| Formula | Symmetry | Case | Method | Density of states within about 0.2 eV of the Fermi energy [states/eV per atom] |
|---|---|---|---|---|
| SnGe(0001) | P-6m2 | H-terminated 21.6 Å slab | DFT (PBEsol) | 0.034 |